Computed values

PBEsol+SOC predicts that Co3Al3Ta2 in C222 (remark: doubtful: it includes the strain energy of another functional's geometry) has an energy of mixing from TaAl3 and TaCo3 in the I4/mmm structure of 101.9 meV/atom.